AlN (Fm-3m)
functional: HSE06+BSE
refractive index at 589 nm with excitons: 2.360
measured: AlN (P63mc): refractive index 2.19 (at 589 nm)

Hf2W2N3 (Imm2, #44)
functional: AM05
calculated band gap: 0.00 eV

double perovskite Cs2NaScBr6 (Fm-3m)
functional: r2SCAN+D3(BJ)-ATM
remark: without LO-TO splitting
top optical phonon: 245 cm⁻¹

BiSb3Te4S2 (Pm)
functional: r2SCAN+D4
mean electron mass: 0.10 electron masses